Simulation summary

Within DFT (r2SCAN), α-quartz SiO2 (space group P3121) is found to have a relative energy E_rel (reference: P6222 structure) of -10.34 meV atom⁻¹.